First-principles data

r2SCAN run on monoclinic IrSr₄Ba (C2/m) finished: plasma frequency = 1.53 eV, root-mean-square Fermi velocity = 2.71 ×10⁵ m/s, bulk resistivity × electron mean free path = 62.5 ×10⁻¹⁶ Ω m², lowest Drude plasma frequency = 1.39 eV, highest plasma frequency ω_p in any direction = 1.69 eV, ρ_0λ along the best axis = 49.5 ×10⁻¹⁶ Ω m²
r2SCAN+rVV10 run on In7GaBi4 (C2/m) finished: volume = 30.0 A^3/atom
r2SCAN run on SrRhCuGe2 (I-4m2) finished: per-atom electron population of the occupied Rh(4d) states = 8.5, occupied Rh 4d band center relative to the Fermi level = -2.64 eV, per-atom electron population of the occupied Cu(3d) states = 9.7, occupied Cu 3d band center relative to the Fermi level = -3.43 eV, per-atom electron population of the occupied Ge(4s) states = 1.5, occupied Ge 4s band center relative to the Fermi level = -8.91 eV
r2SCAN run on orthorhombic WNa₅O₄N (Cmc2₁) finished: elastic tensor component C11 = 130 GPa, elastic tensor component C12 = 47.0 GPa, elastic tensor component C13 = 23.1 GPa, elastic tensor component C22 = 104 GPa, elastic tensor component C23 = 39.9 GPa, elastic tensor component C33 = 121 GPa
r2SCAN run on tetragonal Sn₂AgPdLa (P4/nmm) finished: ħω_p (intraband, unscreened) = 4.74 eV, unscreened plasma energy (minimum over polarisation directions) = 3.84 eV, energy of the lowest-lying plasmon = 12.07 eV, negative of the ratio of the real to the imaginary part of the permittivity at 633 nm = 0.09, solar absorptivity of the opaque material = 44 %, light transmittance τ_v of a 10 nm layer = 32 %
r2SCAN run on tetragonal Zn₂IrMgSr (P4/mmm) finished: interband ε_2 averaged over 800–2500 nm = 3.1
r2SCAN+rVV10 run on cubic YbPbCs₂Cl₆ (Fm3̄m) finished: electron DOS effective mass = 1.4 m0, effective density of states for electrons at T = 300 K = 4.2e+19 cm^-3, ΔE to next CB = 0.43 eV, E(VB) − E(VB−1) = 0.00 eV
r2SCAN run on LiPaNS (R-3m) finished: E above hull = 28 meV per atom, atomization energy per atom = 5.77 eV/atom, mass per unit volume = 7.09 g/cc, formation enthalpy with spin-orbit coupling = -1.860 eV/atom
r2SCAN run on CuAgAu4Zn2 (R-3m) finished: optical dielectric constant (real part, 633 nm) = -16, imaginary part of the dielectric function at 633 nm = 2.5
r2SCAN+rVV10 run on Cs2AgEuCl6 (Fm-3m) finished: total magnetic moment per atom = 0.60 μ_B/atom
r2SCAN run on monoclinic Zr₃Mn₂S₈ (C2/m) finished: elastic tensor component C44 = 33.7 GPa, elastic tensor component C55 = 27.5 GPa, elastic tensor component C66 = 15.9 GPa, elastic tensor component C15 = 18.4 GPa, elastic tensor component C25 = 1.8 GPa, elastic tensor component C35 = 11.6 GPa
r2SCAN run on tetragonal Al₄Au₃MgY₂ (P4̄m2) finished: Y 4d PDOS at E_F (states/eV/Y atom) = 0.79, Au 5d PDOS at E_F (states/eV/Au atom) = 0.088, Al 3p PDOS at E_F (states/eV/Al atom) = 0.43